Calculated properties

At the r²SCAN level, B$_{4}$Mo$_{3}$Ti in Amm2 shows a mean Bader charge (Ti) of 1.44 e, a mean Bader charge (Mo) of 0.66 e and a mean Bader charge (B) of -0.85 e. At the r²SCAN level, MoVW in Amm2 shows a permittivity at 633 nm (ε1) of -1.3 and a permittivity at 633 nm (ε2) of 27. According to r²SCAN+U, KMnGeF5 in C2/c has an electrons per atom (filled shells, Ge 4p) of 0.9, a band centre from the valence band top (filled shells, Ge 4p) of -4.75 eV, an electrons per atom (filled shells, F 2p) of 5.7 and a band centre from the valence band top (filled shells, F 2p) of -4.12 eV. According to r²SCAN+rVV10, Cl$_{6}$InLiNp in P$\bar{3}$1c has a nearest neighbours (Li–Cl) of 2.57 Å, a nearest neighbours (Np–Cl) of 2.61 Å and a nearest neighbours (In–Cl) of 3.09 Å. At the r²SCAN level, Ir$_{2}$La$_{5}$Zn$_{5}$ in C2/m shows an elastic constant (C11) of 70.3 GPa, an elastic constant (C12) of 54.4 GPa, an elastic constant (C13) of 44.8 GPa, an elastic constant (C22) of 67.1 GPa, an elastic constant (C23) of 45.2 GPa and an elastic constant (C33) of 80.8 GPa. According to r²SCAN+rVV10 shifted to the HSE06 gap, GaH$_{2}$N in P3m1 has an onset of direct absorption at 1 per μm of 4.92 eV, a computed onset above band gap of 0.02 eV, an onset of direct absorption at 10 per μm of 5.96 eV, a direct absorption at 589 nm of 0.00 per μm and an efficiency of an ideal solar cell 0.5 μm thick by direct absorption of 0.0 %. According to r²SCAN, BMgRh$_{3}$ in P6$_{3}$/mmc has a states at the Fermi level of 0.82 per eV per atom. According to r²SCAN, Cu$_{4}$InZr in F$\bar{4}$3m has an interband ε2 (0.5 eV) of 17, an interband ε2 (0.75 eV) of 8.2, an interband ε2 (1 eV) of 26, an interband ε2 (1.25 eV) of 71, an interband ε2 (1.5 eV) of 53 and an interband ε2 (2 eV) of 31. According to r²SCAN+rVV10, Cl$_{6}$NaOsTl in C2 has a mean electron mass of 11.00 electron masses. At the r²SCAN level, Ca2PtZn in P4/mmm shows an electrons per atom (filled shells, Pt 5d) of 9.5, a band centre from the Fermi level (filled shells, Pt 5d) of -2.86 eV, an electrons per atom (filled shells, Zn 3d) of 10 and a band centre from the Fermi level (filled shells, Zn 3d) of -7.34 eV. At the r²SCAN shifted to the HSE06 gap level, InNa$_{2}$O$_{4}$Y in P2/m shows a refractive index at 589 nm (perpendicular to the ab plane) of 1.82, a refractive index at 589 nm (along a) of 1.89 and a refractive index at 589 nm (along b) of 1.91. According to r²SCAN, AuBaSi$_{3}$Sr in Fmmm has a quadrupole coupling size (Sr) of 11.8 MHz and a highest NQR line (Sr) of 1.96 MHz. At the r²SCAN level, Na2In(CO3)(PO4) in P21/m shows a distance to the next valence band of 0.00 eV. At the r²SCAN level, Li2AuNpO6 in C2/m shows an electron mass (along c) of 2.8 m_e and an electron mass (along b) of 2.9 m_e. At the r²SCAN level, B$_{2}$LuOs in Pnma shows a shear modulus of 142 GPa, a Young's modulus of 354 GPa, a Poisson ratio of 0.24, a density of 13.5 g/cm³, a hydrostatic bulk modulus of 229 GPa and a universal anisotropy index of 0.30. As measured, OZn (wurtzite, P63mc) has a pressure slope of the gap of 25 meV/GPa (direct gap) and a bulk modulus of 144 GPa (single crystal, average computed from measured stiffnesses). At the r²SCAN level, OZn in R3m shows a gap slope with pressure of 9.8 meV/GPa, a computed gap slope with log volume of -1.47 eV, a computed least direct gap slope with log volume of -1.47 eV and a hydrostatic bulk modulus of 150 GPa. At the r²SCAN+rVV10 shifted to the HSE06 gap level, AgTcH2F8 in P-1 shows a computed onset above band gap of 0.37 eV, an onset of direct absorption at 10 per μm of 2.13 eV, a direct absorption at 589 nm of 3.5 per μm and an efficiency of an ideal solar cell 0.5 μm thick by direct absorption of 14.4 %. At the r²SCAN+rVV10 level, Cl$_{4}$HgNaRb in P2$_{1}$/m shows an energy above hull of 69 meV/atom, a cohesive energy of 2.73 eV/atom, a density of 3.73 g/cm³ and a formation energy with spin-orbit coupling of -1.596 eV/atom. According to r²SCAN shifted to the HSE06 gap, TaRhCuGa in F-43m has a refractive index at long wavelengths of 5.03, an electronic permittivity of 25.3, a refractive index at 589 nm of 5.00, an onset of direct absorption at 1 per μm of 1.48 eV, a computed onset above band gap of 1.07 eV and an onset of direct absorption at 10 per μm of 1.51 eV. In experiments on CaCl2O2 (phase not stated), the density is 2.35 g/cm³ (298 K). According to r²SCAN+rVV10, CaCl$_{2}$O$_{2}$ in C2/m has an energy above hull of 25 meV/atom, a cohesive energy of 3.79 eV/atom and a density of 2.02 g/cm³. At the r²SCAN level, Cs4PbF6 in R-3c shows a nearest neighbours (Pb–F) of 2.45 Å and a nearest neighbours (Cs–F) of 2.95 Å. According to r²SCAN+rVV10, BiCuSrTe$_{3}$ in P2$_{1}$/m has a hole mass (along b) of 0.28 m_e and a hole mass (at 5° from the normal to the ab plane) of 34 m_e. According to r²SCAN, Mg2PtAu in P4/mmm has a bulk modulus of 112 GPa. At the r²SCAN level, F$_{8}$IrK$_{3}$ in I4/mmm shows an energy of formation of -2.4 eV per atom.